First-principles data

Task: estimate the r2SCAN+rVV10 result for barium copper antimonide (BaCu2Sb4) [Fddd, no. 70].
Answer: enthalpy of formation -0.30 eV atom⁻¹

In experiments on Ga2O3 (β, C2/m), the electronic permittivity is 3.57.
Task: estimate the r²SCAN result for gallium oxide (Ga2O3) [Cmc2_1, no. 36].
Answer: high-frequency dielectric constant ε∞ 3.01, lowest optical phonon frequency at Γ 106 cm^-1, highest optical phonon frequency for q → 0 including the nonanalytic term 950 cm^-1 and mean polar phonon frequency 202 cm^-1

Q: What does r²SCAN give for Ag3In8Ga [P422]?
A: The product of bulk resistivity and electron mean free path is 12.4 10⁻¹⁶ Ω m², the resistivity times electron mean free path along the axis where the product is smallest is 12.2 10⁻¹⁶ Ω m², the ρ0λ along the worst transport axis is 12.7 10⁻¹⁶ Ω m² and the charge-current spin polarization Pj (majority spin positive) is 0.00 %.

Q: What does r2SCAN+U give for copper zinc oxide (CuZnO2) [P-4m2, no. 115]?
A: The bulk modulus B0 is 131 GPa.